[DFT (r2SCAN)] Sc3RuIn (Fmmm, orthorhombic), 99Ru Mössbauer spectrum: isomer shift (IS) at the Ru site relative to Ru metal = 0.21 mm/s, Ru quadrupole coupling constant = -1.00 mm/s, principal EFG component Vzz at the Ru site = -12.9 ×10²¹ V/m², EFG asymmetry parameter η at the Ru site = 0.35
[DFT (r2SCAN)] Y2FeAu (P4/mmm): principal EFG component Vzz at the Y site = -0.02 ×10²¹ V/m², principal EFG component Vzz at the Fe site = -7.98 ×10²¹ V/m², EFG asymmetry parameter η at the Fe site = 0.00